Calculated properties

| crystal | symmetry | method | remark | top optical phonon [cm-1] |
|---|---|---|---|---|
| IrSe2F | R3m | r²SCAN+rVV10 | without LO-TO splitting | 556 |